Computed values

When InGaNAs in #25 is calculated with HSE06 (remark: doubtful: it includes the strain energy of another functional's geometry), the E_f is 0.0 eV/atom. In experiments on LuVO4 (I41/amd), the band gap is 3.8 eV (single crystal). We ran HSE06 on zircon lutetium vanadate and found that its calculated energy band gap is 4.6 eV. When Pd2CuGa in #123 ((001) in-plane biaxial strain of +0.8%) is calculated with LDA, the density of states N(E) averaged over approximately EF ± 0.2 eV is 0.192 states/eV per atom and the Fermi-surface average of vF is 6.202 10⁵ m/s. We ran r2SCAN on Hf4ZnGaN2 in #187 (uniaxial strain ε = +2% along [11-20]) and found that its cell parameter a is 3.219 Å, its c lattice constant is 13.67 Å, its ρ is 11.75 g cm⁻³, its mean nearest-neighbour (NN) spacing is 2.382 Å, its d_min(N–first shell) is 2.212 Å and its first-shell N bond distance (max.) is 2.255 Å.